Compound & Space group & Functional & Result \\
\hline
orthorhombic Cr$_{2}$OCl$_{2}$ & Fddd, No. 70 & hybrid DFT (HSE06) & calculated band gap 3.9 eV \\
tetragonal TiPd$_{5}$In$_{2}$ & I4/mmm, No. 139 & DFT (r2SCAN) & plasma frequency 3.37 eV; rms Fermi velocity 5.22 ×10⁵ m/s; resistivity times mean free path 24.4 ×10⁻¹⁶ Ω m²; lowest plasma frequency 2.90 eV; highest plasma frequency 3.58 eV; resistivity times mean free path along best axis 22.3 ×10⁻¹⁶ Ω m² \\
EuMn2GeN & Cmcm & DFT (r2SCAN) & quadrupole coupling size (Mn) 45.8 MHz; highest NQR line (Mn) 12.3 MHz; field gradient Vzz (Ge) -1.93 ×10²¹ V/m²; field gradient's asymmetry (Ge) 0.60; quadrupole coupling size (Ge) 9.13 MHz; highest NQR line (Ge) 1.48 MHz \\
tetragonal Co$_{2}$NiAl$_{3}$ & P4/mmm, No. 123 & DFT (r2SCAN) & permittivity at 633 nm (ε1) 0.89; permittivity at 633 nm (ε2) 14 \\
orthorhombic CaY$_{2}$Te$_{4}$ & Imma, No. 74 & r2SCAN+rVV10 & electrons per atom (filled shells, Y 4d) 1.8; electrons per atom (filled shells, Te 5s) 1.8; band centre from the valence band top (filled shells, Te 5s) -10.48 eV; electrons per atom (filled shells, Te 5p) 4.8; band centre from the valence band top (filled shells, Te 5p) -2.05 eV \\
trigonal Ti$_{4}$Al$_{2}$CO & P$\bar{3}$m1, No. 164 & DFT (r2SCAN) & electrons per atom (filled shells, O 2p) 4.9; band centre from the Fermi level (filled shells, O 2p) -7.65 eV \\
orthorhombic YCo$_{2}$Si$_{4}$ & Pnma, No. 62 & DFT (r2SCAN) & plasma frequency 3.21 eV; rms Fermi velocity 4.80 ×10⁵ m/s; resistivity times mean free path 23.7 ×10⁻¹⁶ Ω m²; lowest plasma frequency 1.59 eV; highest plasma frequency 4.90 eV; resistivity times mean free path along best axis 10.6 ×10⁻¹⁶ Ω m² \\
monoclinic BaGaAs & Cm, No. 8 & r2SCAN+rVV10 & energy above hull 116 meV/atom; cohesive energy 3.66 eV/atom; density 5.48 g/cm³ \\
C12H12CoN4O4 & C2/c & r2SCAN+rVV10 & mean Bader basin volume (Co) 9.5 Å³; mean Bader basin volume (C) 9.4 Å³; mean Bader basin volume (O) 15.0 Å³; mean Bader basin volume (N) 14.7 Å³; mean Bader basin volume (H) 5.3 Å³ \\
tetragonal NaCe$_{5}$S$_{8}$ & I$\bar{4}$, No. 82 & DFT (r2SCAN) & electron density of states mass 10 m_e; effective density of conduction states at 300 K 8.1e+20 per cm³; distance to the next conduction band of its spin 0.01 eV; distance to the conduction bottom of the other spin 0.14 eV; hole density of states mass 21 m_e; effective density of valence states at 300 K 2.4e+21 per cm³ \\
orthorhombic Mn$_{2}$NiPd$_{6}$ & Fmmm, No. 69 & DFT (r2SCAN) & states at the Fermi level 0.68 per eV per atom \\
trigonal BaGaIO$_{6}$ & P312, No. 149 & DFT (r2SCAN) & formation energy -1.6 eV per atom \\